Computed values

Task: estimate the DFT (LDA) result for orthorhombic NaHg in No. 51 (pressure: 4 GPa, input cell: Cmcm) (remark: doubtful: it includes the strain energy of another functional's geometry).
Answer: enthalpy relative to the Pmma phase 4.590 meV per atom